- amorphous In-Ga-Zn oxide (In:Ga:Zn = 2:1:3), O atom (bonded to 1 In and 2 Zn; 3.71 Å from the defect) at interstitial H (charge -1; as a hydroxyl; nearest metals Zn at 2.4 Å, Ga at 2.4 Å, Zn at 2.4 Å, Zn at 2.7 Å and Ga at 3.1 Å): LAK on r2SCAN geometries (remark: such values missed their lab check; a learned potential made the glass; it may ionize in a larger cell; metals trap two of the electrons, and in HSE06 such forms are almost never as stable as charge +1) quadrupole coupling C_Q of ¹⁷O 5.00 MHz
- a-In-Ga-O (cation ratio In:Ga = 1:1), O atom (bonded to 3 In at 2.04 to 2.16 Å), melt-quench model no. 6, without defects: r²SCAN (remark: such values missed their lab check; a learned potential made the glass) quadrupole coupling C_Q of ¹⁷O 5.19 MHz, field-gradient asymmetry η 0.69